Calculated properties

Calculations on cubic MgTaRhIr (#216) with r2SCAN yield an energy of formation of -0.64 eV per atom. Calculations on hexagonal Co2Ga5 (#194) with r2SCAN yield an energy of formation of -0.13 eV per atom. With r2SCAN, we obtain for orthorhombic Lu6Ni2Sn (#71) an energy of formation of -0.43 eV per atom. Calculations on LaAu2GaSi (P4/nmm) with r2SCAN yield an energy of formation of -0.75 eV per atom. With r2SCAN, we obtain for Mg2Ni2Al (Immm) an energy of formation of -0.27 eV per atom. With r2SCAN, we obtain for orthorhombic Sr6In5Ga (#65) an energy of formation of -0.51 eV per atom. Calculations on monoclinic PbEu(OH)2Br2 (#8) with r2SCAN yield an energy of formation of -1.67 eV per atom. With r2SCAN, we obtain for La2MgN2 (I4/mmm) an energy of formation of -1.16 eV per atom.